- 4H-SiC (P63mc), interstitial H, 4H polytype, charge +1, no free-carrier scattering, 1e20 defects/cm³, averaged over directions: PBEsol (partly with r2SCAN force constants) + T-matrix and Boltzmann transport (remark: the same calculation in r2SCAN missed its lab check on dopants that give free carriers; the defect's scattering is probably a little low; rough, as an atom is too loosely held to be harmonic; rough, as it relaxed to another structure than r2SCAN's; that move may be an artifact of one k-point; rough, as its distortion may be an artifact of one k-point) lattice contribution to the thermal conductivity at 200 K 559 W/(m·K), lattice contribution to the thermal conductivity at 400 K 199 W/(m·K), lattice contribution to the thermal conductivity at 600 K 125 W/(m·K)